First-principles data

## Sr2FeO3Cl (space group P4/nmm), no spin
HSE06 results
theoretical band gap: 0.00 eV

## CuAlCr₄S₈ (space group F4̄3m), +1% biaxial strain in the (111) plane
PBE0 results
theoretical band gap: 2.25 eV

## Sc₈YInN₁₀ (space group P1̄)
HSE06 results
theoretical band gap: 1.47 eV

## LuOF (space group R-3m)
HSE06@PBE results
theoretical band gap: 5.51 eV

## NiCuSn₂ (space group P6̄m2)
PBEsol results
theoretical band gap: 0.00 eV

## B4 MgSe
HSE06 results
theoretical band gap: 3.65 eV
lab value: MgSe (zinc blende, F-43m): band gap 4.05 eV (300 K)

## ordered PdIn₀.₅Al₁.₅ (space group Fmm2), +2% biaxial strain in the (100) plane, other dimensions held
PBE results
theoretical band gap: 0.00 eV

## ordered HgSe₀.₂₅S₀.₂₅Te₀.₅ (space group P4/mmm), on the lattice of Pb4SeSTe2
LDA results
theoretical band gap: 0.00 eV